Calculated properties

## amorphous Al2O3 with 7.2 OH groups/nm², F atom (in CHF2; bonded to C; one of 2 alike) of reacted CF2 (turned into CH2F2O (with H2O from the slab, with no bond to the surface)), at a coverage of 0.90/nm²
HSE06 ΔSCF on r2SCAN+rVV10 geometries results
remark: its lab check passed, but had no case like this; one small patch, and a learned potential made the glass; the surface is metastable, as it has a lower form; other products may be lower
BE(F 1s) relative to E_vac of the surface prior to adsorption (single-line experimental calibration): 693.47 eV

## clean monoclinic HfO2(001) surface, F atom (in F5W; bonded to W; one of 2 alike) of reacted WF6 (split into F5OW (with O from the slab, on Hf) and F (on Hf)), at a coverage of 0.95/nm²
PBEsol ΔSCF on r2SCAN+rVV10 geometries results
remark: its lab check passed, but had no case like this; the surface is metastable, as it has a lower form; other products may be lower; less sure, as electrons probably drifted into a level that the hole pulls down
BE(F 1s) relative to E_vac of the surface prior to adsorption (single-line experimental calibration): 692.27 eV

## non-crystalline SiO2 carrying 4.1 Si-CH3 terminations per nm² of surface, F atom (in a molecule with no bond to the surface; bonded to C; one of 3 alike) of intact adsorbed CF3COOH, at a coverage of 0.69/nm²
PBEsol ΔSCF on r2SCAN+rVV10 geometries results
remark: its lab check passed, but had no case like this; one small patch, and a learned potential made the glass
BE(F 1s) relative to E_vac of the surface prior to adsorption (single-line experimental calibration): 693.31 eV

## half-monolayer (2×1) phase of O in triply coordinated sites on Mo(110), F atom (in C2F3O2; bonded to C; one of 3 alike) of reacted CF3COOH (split into C2F3O2 (on Mo) and H (on Mo)), at a coverage of 0.89/nm²
PBEsol ΔSCF on r2SCAN+rVV10 geometries results
remark: its lab check passed, but had no case like this; other products may be lower
F 1s core-level binding energy (CLBE, Fermi-level reference, aligned to one measured peak): 687.99 eV

## bare a-InGaZnO4 surface, F atom (bonded to W; one of 4 alike) of intact adsorbed WF6, at a coverage of 0.86/nm²
r2SCAN ΔSCF on r2SCAN+rVV10 geometries results
remark: its lab check passed, but had no case like this; one small patch, and a learned potential made the glass; partly dissociated, with a bond stretched by over 18%; a bond of the surface opens; less sure, as electrons probably drifted into a level that the hole pulls down
BE(F 1s) relative to E_vac of the surface prior to adsorption (single-line experimental calibration): 691.42 eV